Calculated properties

The etch step (*O)2SiF2 + NH3(g) → (*O)SiF2(NH2) + *OH (NH3 breaking the Si-O back bond; once the site has reacted with 1 HF) on a-SiO2 with 4.1 surface OH sites per nm² (Si site, starting coordination 2 F (1.57, 1.58 Å) + 2 O (1.59, 1.61 Å), rupture of the 1.59 Å bond, lateral cell area 1.45 nm²) was studied in r2SCAN+rVV10 (remark: one patch of a glass that a learned potential made; one site of one small amorphous model; other bonds change too; the saddle covers only part of the step; the surface is metastable, as it has a lower form), where its calculated thin-slab energy gap at the reaction saddle point, taking surface states into account equals 5.46 eV.

The etch step (*Si)(*SiH)2SiH + HCl(g) → (*Si)(*SiH)SiHCl + *SiH2 (HCl breaking the Si-Si chain bond) on H-Si(110) surface with each top Si atom singly terminated (cell area 1.25 nm²) was studied in HSE06-D3(BJ)//r2SCAN+rVV10 (remark: its k-points omit Γ, so the gap may be too wide), where its calculated thin-slab bandgap (before the etch step, surface states included) equals 2.51 eV, its position of the slab's highest filled level prior to reaction, with the vacuum level set to zero equals -5.54 eV, its energy of the lowest unoccupied state of the initial slab, referenced to vacuum equals -3.03 eV, its calculated thin-slab energy gap at the reaction saddle point, taking surface states into account equals 2.41 eV and its calculated thin-slab energy gap with the products still on the surface, taking surface states into account equals 2.49 eV.